Calculated properties

We ran PBEsol on ErAgTe2 (R-3m, #166) (remark: doubtful) and found that its density of states within about 0.2 eV of the Fermi level is 1.984 states/eV per atom. We ran optB88-vdW on AgY3Mg2 (P4/mmm, #123) and found that its density of states within about 0.2 eV of the Fermi level is 1.037 states/eV per atom. When ordered ScAl0.25Ga0.75 (Cm, #8) (at 20 GPa) is calculated with LDA, the density of states within about 0.2 eV of the Fermi level is 1.065 states/eV per atom. When SnGeSi (P-3m1) (+1.5% biaxial strain in the (0001) plane) is calculated with WC+SOC, the density of states within about 0.2 eV of the Fermi level is 0.047 states/eV per atom. When BaLi2AlS4 (I222) is calculated with r2SCAN+SOC, the density of states within about 0.2 eV of the Fermi level is 1.011 states/eV per atom. When ReTiS3Se (P3m1, #156) is calculated with optB88-vdW, the density of states within about 0.2 eV of the Fermi level is 0.708 states/eV per atom, the spin polarisation near the Fermi level is 36.37 % and the largest spin moment on one atom is 0.327 μB. We ran LDA on SnInSc4C2 (P-6m2, #187) and found that its density of states within about 0.2 eV of the Fermi level is 0.500 states/eV per atom. When Ga2AlGe (P4/mmm, #123) is calculated with WC, the density of states within about 0.2 eV of the Fermi level is 0.386 states/eV per atom. When W2RuN (P-6m2) is calculated with BLYP, the density of states within about 0.2 eV of the Fermi level is 0.594 states/eV per atom and the mean Fermi velocity is 3.632 10⁵ m/s. When TiW2Si2C5 (R3m, #160) (+2% uniaxial strain along [0001]) is calculated with optB86b-vdW, the density of states within about 0.2 eV of the Fermi level is 0.361 states/eV per atom. When W2Mo (Cmmm) is calculated with MS2, the density of states within about 0.2 eV of the Fermi level is 0.480 states/eV per atom. We ran PBEsol on RhMnHf2 (P4/mmm, #123) (+0.8% uniaxial strain along [110]) and found that its density of states within about 0.2 eV of the Fermi level is 0.309 states/eV per atom, its mean Fermi velocity is 3.852 10⁵ m/s, its energy relative to the unstrained cell is 0.625 meV/atom and its uniaxial stress, positive in tension is 1.561 GPa.